In2GaAlSb4 in Pm, neutral Al vacancy (site 2 of 2), 32-atom cell, from the pure elements by PBEsol (remark: doubtful) => ΔE_f 2.05 eV
KNa2ScI6 in R3, rhombohedral, neutral Na vacancy defect (VNa) (site 1 of 2), 30-site supercell, all Δμ = 0 relative to the elemental phases by r2SCAN => ΔE_f 3.72 eV
La4SbTe7 in P-4m2, tetragonal, neutral La vacancy defect (VLa) (next to 9 Te), 24-site supercell, all Δμ = 0 relative to the elemental phases by WC (remark: doubtful: it includes the strain energy of another functional's geometry) => ΔE_f 5.81 eV
Pb2Sn2Se3Te in Pmmm, orthorhombic, neutral Te vacancy defect (VTe), 32-site supercell, all Δμ = 0 relative to the elemental phases by r2SCAN => ΔE_f 2.04 eV
MnRh2TeO8 in P2/m, monoclinic, neutral O vacancy defect (VO) (next to 2 Rh and 1 Te), 24-site supercell, all Δμ = 0 relative to the elemental phases by PBEsol (remark: doubtful) => ΔE_f 2.56 eV
MgHg3ZnTe5 in Cm, monoclinic, neutral Hg vacancy defect (VHg) (site 1 of 3), 30-site supercell, all Δμ = 0 relative to the elemental phases by HSE06 (remark: doubtful: it includes the strain energy of another functional's geometry) => ΔE_f 2.31 eV
HfTi2VN4 in P4mm, tetragonal, neutral N vacancy defect (Va_{N}) (next to 1 Hf, 1 Ti and 4 V), 32-site supercell, all Δμ = 0 relative to the elemental phases by MACE-MPA-0 (machine-learned potential) => ΔE_f 2.19 eV
Ca3HfPd4 in P4/mmm, tetragonal, neutral Pd vacancy defect (VPd) (8-fold site), 32-site supercell, all Δμ = 0 relative to the elemental phases by r2SCAN => ΔE_f 1.18 eV